Computed values

formula & functional & remark & log10 k$_{des}$ (s⁻¹) at 200 °C & log10 k$_{des}$ (s⁻¹) at 300 °C & log10 k$_{des}$ (s⁻¹) at 400 °C \\
\hline
Al(C$_{2}$H$_{5}$)$_{2}$F on Al-terminated D0₂₃-ZrAl$_{3}$(110) & detailed balance with unit sticking on RPBE//rev-vdW-DF2 & the same calculation in rev-vdW-DF2 missed its lab check on binding energies; some starts fell apart, so it may be short-lived & 11.5 & 12.7 & 13.5 \\